First-principles data

[HSE06] Si-on-In substitutional defect near the amorphous Al2O3/amorphous In3GaZn2O8 heterointerface, 2.3 Å deep in a-In3GaZn2O8, measured from interface 1 (remark: one site in one model; shallow levels aren't counted): equilibrium charge state over the entire bandgap of amorphous In3GaZn2O8 = 1 e
[HSE06] O-deficient site (V_O) with 2 H added, close to the a-HfO2/a-In3GaZn2O8 interface, 0.5 Å deep in a-In3GaZn2O8, measured from interface 2 (remark: one site in one model; shallow levels aren't counted; the passivant doesn't stay bonded at the defect; the defect moves or rebonds away from this site; its depth differs with its charge): equilibrium charge state over the entire bandgap of amorphous In3GaZn2O8 = 4 e